Simulation summary

OFR2 predicts that the Ag-Ir compound Ag<sub>4</sub>Ir<sub>5</sub> [I4/mmm, tetragonal] has a density of electronic states g(E) within roughly 0.2 eV on either side of the Fermi level of 0.724 states/eV per atom.